1. Ga1 In1 Sn2 Sr3 (No. 44): r²SCAN Ga NQCC (absolute value) 9.84 MHz, highest nuclear quadrupole resonance frequency of gallium 4.93 MHz